At the vdW-DF2 level, SrSc2S3O [Cmc21] (+2.25% (001) biaxial strain, out-of-plane dimension fixed) shows a ΔE vs. the undeformed cell of 7.564 meV atom⁻¹ and an average in-plane stress (tensile positive) of 2.429 GPa.